{"compound": "amorphous Ga-Zn mixed oxide with a molar Ga-to-Zn ratio of 2:1", "system": "O atom (bonded to 3 Ga; 3.82 Å from the defect) at interstitial H (charge -1; as H on metal; nearest metals Ga at 1.6 Å, Zn at 1.8 Å, Ga at 3.0 Å, Ga at 3.1 Å and Ga at 3.2 Å)", "method": "LAK on r2SCAN geometries", "remark": "such values missed their lab check; a learned potential made the glass; usually not the lowest form at this charge; includes a lasting rearrangement of the glass", "oxygen-17 quadrupolar coupling C_Q [MHz]": 5.82}
{"compound": "amorphous In-Ga mixed oxide with a molar In-to-Ga ratio of 2:1", "system": "O atom (bonded to 3 In and 1 Ga at 1.92 to 2.34 Å), pristine, quenched model 4", "method": "DFT-r2SCAN", "remark": "such values missed their lab check; a learned potential made the glass", "oxygen-17 quadrupolar coupling C_Q [MHz]": 3.35, "asymmetry ηQ of the quadrupole coupling tensor": 0.83}
{"compound": "a-In–Ga–Zn–O with cation ratio In:Ga:Zn = 1:4:1", "system": "O atom (bonded to 3 Ga; 3.99 Å from the defect) at an O vacancy (charge +2; the missing O was bonded to 3 Ga; nearest metals Ga at 1.6 Å, Ga at 2.3 Å, Ga at 3.0 Å, Ga at 3.2 Å and Ga at 3.3 Å)", "method": "HSE06 on r2SCAN geometries", "remark": "such values missed their lab check; a learned potential made the glass; includes a lasting rearrangement of the glass", "oxygen-17 quadrupolar coupling C_Q [MHz]": -2.98}
{"compound": "low-density non-crystalline InGaZnO4 (mass density 5.24 g/cm³)", "system": "O atom (bonded to 2 In and 2 Ga; 3.74 Å from the defect) at an O vacancy with one H 2.4 Å away (charge -1; as H on metal; the missing O was bonded to 1 Ga and 2 Zn; the metals nearest to the vacant site are Zn at 1.5 Å, Ga at 1.6 Å, Zn at 1.6 Å, Zn at 3.5 Å and Ga at 3.6 Å)", "method": "DFT-r2SCAN", "remark": "such values missed their lab check; a learned potential made the glass; metals trap two of the electrons, and in HSE06 such forms are almost never as stable as charge +1", "oxygen-17 quadrupolar coupling C_Q [MHz]": -2.35, "asymmetry ηQ of the quadrupole coupling tensor": 0.79}
{"compound": "amorphous In-Ga-Zn oxide (In:Ga:Zn = 4:1:1)", "system": "O atom (bonded to 3 In and 1 Ga at 1.89 to 2.54 Å), defect-free, quenched sample 6", "method": "DFT-r2SCAN", "remark": "such values missed their lab check; a learned potential made the glass", "oxygen-17 quadrupolar coupling C_Q [MHz]": -3.16, "asymmetry ηQ of the quadrupole coupling tensor": 0.19}
{"compound": "amorphous In-Ga mixed oxide with a molar In-to-Ga ratio of 3:1", "system": "O atom (bonded to 3 In and 1 Ga at 1.91 to 2.23 Å), pristine, quenched model 5", "method": "DFT-r2SCAN", "remark": "such values missed their lab check; a learned potential made the glass", "oxygen-17 quadrupolar coupling C_Q [MHz]": -1.39, "asymmetry ηQ of the quadrupole coupling tensor": 0.54}
{"compound": "amorphous In-Ga-Zn oxide (In:Ga:Zn = 3:1:1)", "system": "O atom (bonded to 3 In and 1 Ga; 3.58 Å from the defect) at an O vacancy with one H 2.2 Å away (charge -1; as H on metal; the missing O was bonded to 4 In; the metals nearest to the vacant site are In at 1.8 Å, In at 2.0 Å, In at 2.4 Å, In at 2.6 Å and In at 3.7 Å)", "method": "DFT-r2SCAN", "remark": "such values missed their lab check; a learned potential made the glass; it may ionize in a larger cell; metals trap two of the electrons, and in HSE06 such forms are almost never as stable as charge +1", "oxygen-17 quadrupolar coupling C_Q [MHz]": 2.51, "asymmetry ηQ of the quadrupole coupling tensor": 0.50}
{"compound": "a-In–Ga–Zn–O with cation ratio In:Ga:Zn = 2:3:1", "system": "O atom (bonded to 1 In, 1 Ga and 1 Zn; to 2 In, 1 Ga and 1 Zn without the defect; 3.75 Å from the defect) at an O vacancy holding one H (charge +1; as H on metal; the missing O was bonded to 2 Ga and 1 Zn; nearest metals Ga at 1.7 Å, Ga at 1.7 Å, Zn at 2.6 Å, Ga at 3.5 Å and Zn at 3.5 Å)", "method": "LAK on r2SCAN geometries", "remark": "such values missed their lab check; a learned potential made the glass; includes a lasting rearrangement of the glass", "oxygen-17 quadrupolar coupling C_Q [MHz]": 4.12}
{"compound": "amorphous Ga2O3", "system": "O atom (bonded to 3 Ga at 1.84 to 1.89 Å) (the 2nd highest in coupling of 4 such), defect-free, quenched sample 5", "method": "DFT-r2SCAN", "remark": "such values missed their lab check; a learned potential made the glass", "oxygen-17 quadrupolar coupling C_Q [MHz]": 5.99, "asymmetry ηQ of the quadrupole coupling tensor": 0.13}
{"compound": "amorphous In-Zn oxide (In:Zn = 5:1)", "system": "O atom (bonded to 2 In and 2 Zn; 3.90 Å from the defect) at an O vacancy (charge 0; the missing O was bonded to 3 In; nearest metals In at 1.8 Å, In at 1.9 Å, In at 2.2 Å, Zn at 3.4 Å and Zn at 3.5 Å)", "method": "DFT-r2SCAN", "remark": "such values missed their lab check; a learned potential made the glass; it may ionize in a larger cell; includes a lasting rearrangement of the glass", "oxygen-17 quadrupolar coupling C_Q [MHz]": 3.45, "asymmetry ηQ of the quadrupole coupling tensor": 0.38}
{"compound": "a-In–Ga–Zn–O with cation ratio In:Ga:Zn = 2:1:3", "system": "O atom (bonded to 1 In, 1 Ga and 2 Zn; 3.19 Å from the defect) at an O vacancy holding one H (charge +1; as H on metal; the missing O was bonded to 2 In and 1 Ga; nearest metals In at 2.1 Å, In at 2.3 Å, Ga at 2.7 Å, Zn at 3.0 Å and Ga at 3.2 Å)", "method": "LAK on r2SCAN geometries", "remark": "such values missed their lab check; a learned potential made the glass; includes a lasting rearrangement of the glass", "oxygen-17 quadrupolar coupling C_Q [MHz]": 1.58}
{"compound": "amorphous In-Zn mixed oxide with a molar In-to-Zn ratio of 2:1", "system": "O atom (bonded to 2 In and 1 Zn; 3.34 Å from the defect) at an O vacancy holding one H (charge +1; as H on metal; the missing O was bonded to 3 In and 1 Zn; nearest metals In at 2.1 Å, In at 2.2 Å, In at 2.5 Å, Zn at 2.7 Å and In at 3.6 Å)", "method": "HSE06 on r2SCAN geometries", "remark": "such values missed their lab check; a learned potential made the glass; includes a lasting rearrangement of the glass", "oxygen-17 quadrupolar coupling C_Q [MHz]": 5.17}
{"compound": "a-In–Ga–Zn–O with cation ratio In:Ga:Zn = 3:2:1", "system": "O atom (bonded to 2 In and 1 Ga; 3.06 Å from the defect) at an O vacancy holding one H (charge -1; as H on metal; the missing O was bonded to 2 In, 1 Ga and 1 Zn; nearest metals Ga at 2.1 Å, In at 2.1 Å, Zn at 2.5 Å, In at 2.5 Å and In at 3.6 Å)", "method": "DFT-r2SCAN", "remark": "such values missed their lab check; a learned potential made the glass; metals trap two of the electrons, and in HSE06 such forms are almost never as stable as charge +1; includes a lasting rearrangement of the glass", "oxygen-17 quadrupolar coupling C_Q [MHz]": 5.28, "asymmetry ηQ of the quadrupole coupling tensor": 0.23}
{"compound": "amorphous In-Zn mixed oxide with a molar In-to-Zn ratio of 1:5", "system": "O atom (neighbours Zn at 1.91 Å (which has 4 O), Zn at 1.94 Å (4 O), Zn at 2.00 Å (4 O), Zn at 2.01 Å (3 O); 2.55 Å from the defect) at interstitial H (charge -1; as H on metal; nearest metals Zn at 1.7 Å, Zn at 1.8 Å, Zn at 2.2 Å, Zn at 2.7 Å and Zn at 2.7 Å)", "method": "LAK on r2SCAN geometries", "remark": "such values missed their lab check; a learned potential made the glass; usually not the lowest form at this charge", "oxygen-17 quadrupolar coupling C_Q [MHz]": -2.51, "asymmetry ηQ of the quadrupole coupling tensor": 0.20}
{"compound": "amorphous Ga-Zn mixed oxide with a molar Ga-to-Zn ratio of 5:1", "system": "O atom (bonded to 3 Ga; 2.94 Å from the defect) at an O vacancy with two H 2.7 and 4.2 Å away (charge +2; as one H on metal and a hydroxyl; the missing O was bonded to 3 Ga; the metals nearest to the vacant site are Ga at 2.0 Å, Ga at 2.1 Å, Ga at 2.4 Å, Ga at 2.8 Å and Ga at 3.4 Å)", "method": "DFT-r2SCAN", "remark": "such values missed their lab check; a learned potential made the glass", "oxygen-17 quadrupolar coupling C_Q [MHz]": 5.47, "asymmetry ηQ of the quadrupole coupling tensor": 0.45}
{"compound": "amorphous In-Ga mixed oxide with a molar In-to-Ga ratio of 1:2", "system": "O atom (bonded to 2 In and 1 Ga; 3.94 Å from the defect) at an O vacancy holding two H (charge 0; as two H on metals; the missing O was bonded to 3 Ga; nearest metals Ga at 1.9 Å, Ga at 2.3 Å, Ga at 2.4 Å, Ga at 2.9 Å and Ga at 3.0 Å)", "method": "DFT-r2SCAN", "remark": "such values missed their lab check; a learned potential made the glass", "oxygen-17 quadrupolar coupling C_Q [MHz]": 4.39, "asymmetry ηQ of the quadrupole coupling tensor": 0.61}
{"compound": "amorphous In2O3", "system": "O atom (bonded to 4 In; 3.72 Å from the defect) at interstitial H (charge -1; as a hydroxyl; nearest metals In at 2.7 Å, In at 2.8 Å, In at 2.9 Å, In at 3.2 Å and In at 3.7 Å)", "method": "HSE06 on r2SCAN geometries", "remark": "such values missed their lab check; a learned potential made the glass; metals trap two of the electrons, and in HSE06 such forms are almost never as stable as charge +1", "oxygen-17 quadrupolar coupling C_Q [MHz]": 2.26}
{"compound": "amorphous In-Zn mixed oxide with a molar In-to-Zn ratio of 1:1", "system": "O atom (bonded to 3 In; 3.02 Å from the defect) at an O vacancy holding one H (charge +1; as H on metal; the missing O was bonded to 1 In and 2 Zn; nearest metals Zn at 1.8 Å, Zn at 1.9 Å, In at 2.4 Å, In at 3.4 Å and Zn at 3.5 Å)", "method": "DFT-r2SCAN", "remark": "such values missed their lab check; a learned potential made the glass", "oxygen-17 quadrupolar coupling C_Q [MHz]": 5.81, "asymmetry ηQ of the quadrupole coupling tensor": 0.35}
{"compound": "a-In–Ga–Zn–O with cation ratio In:Ga:Zn = 2:1:2", "system": "O atom (bonded to 2 In, 1 Ga and 1 Zn; to 2 In and 1 Zn without the defect; 2.64 Å from the defect) at an O vacancy with one H 2.9 Å away (charge -1; as H on metal; the missing O was bonded to 2 Ga and 1 Zn; the metals nearest to the vacant site are In at 2.1 Å, In at 2.1 Å, Zn at 2.2 Å, Zn at 3.3 Å and Ga at 3.4 Å)", "method": "DFT-r2SCAN", "remark": "such values missed their lab check; a learned potential made the glass; it may ionize in a larger cell; metals trap two of the electrons, and in HSE06 such forms are almost never as stable as charge +1; includes a lasting rearrangement of the glass", "oxygen-17 quadrupolar coupling C_Q [MHz]": -2.20, "asymmetry ηQ of the quadrupole coupling tensor": 0.86}
{"compound": "amorphous Ga-Zn mixed oxide with a molar Ga-to-Zn ratio of 1:1", "system": "O atom (bonded to 2 Ga and 2 Zn at 1.85 to 2.21 Å), pristine, quenched model 7", "method": "DFT-r2SCAN", "remark": "such values missed their lab check; a learned potential made the glass", "oxygen-17 quadrupolar coupling C_Q [MHz]": 3.77, "asymmetry ηQ of the quadrupole coupling tensor": 0.16}
{"compound": "amorphous In-Ga oxide (In:Ga = 1:1)", "system": "O atom (bonded to 3 In and 1 Ga; 2.48 Å from the defect) at an O vacancy holding one H (charge -1; as H on metal; the missing O was bonded to 3 In and 1 Ga; nearest metals Ga at 1.9 Å, In at 2.4 Å, In at 2.6 Å, In at 2.7 Å and In at 3.1 Å)", "method": "HSE06 on r2SCAN geometries", "remark": "such values missed their lab check; a learned potential made the glass; it may ionize in a larger cell; metals trap two of the electrons, and in HSE06 such forms are almost never as stable as charge +1; includes a lasting rearrangement of the glass; the sign means little, as η is near 1", "oxygen-17 quadrupolar coupling C_Q [MHz]": -2.79}
{"compound": "a-In–Ga–Zn–O with cation ratio In:Ga:Zn = 5:1:3", "system": "O atom (bonded to 1 In, 1 Ga and 2 Zn; 3.01 Å from the defect) at interstitial H (charge -1; as a hydroxyl; nearest metals Zn at 2.4 Å, Zn at 2.5 Å, In at 2.7 Å, In at 3.0 Å and Zn at 3.1 Å)", "method": "HSE06 on r2SCAN geometries", "remark": "such values missed their lab check; a learned potential made the glass; it may ionize in a larger cell; metals trap two of the electrons, and in HSE06 such forms are almost never as stable as charge +1", "oxygen-17 quadrupolar coupling C_Q [MHz]": 3.18}